La3SeS2 in P-3m1, no. 164 | r2SCAN+rVV10 | band center ε_3p − EF of occupied S states: -4.69 eV